Calculated properties

- boron nitride (BN) (space group No. 187), Ge on the B site (site 2 of 2), substituted fraction x = 1/18: DFT-LDA net spin moment of the cell 1 μB, largest spin moment on one atom 0.437 μB
- CN8Si5 (space group No. 82), neutral Si monovacancy (site 2 of 2), periodic cell with 56 atoms: DFT (PBE) net spin moment of the cell 4 μB, largest spin moment on one atom 0.543 μB
- Na2TaNbO6 (space group R3), Hf substituting for Ta, 1 in 4: DFT (PBEsol) net spin moment of the cell 0.999 μB, largest spin moment on one atom 0.095 μB
- Al4P3As (space group R3m), Se substituting for P (site 2 of 3), 1 in 12: DFT-LDA (remark: doubtful) net spin moment of the cell 0.173 μB, largest spin moment on one atom 0.004 μB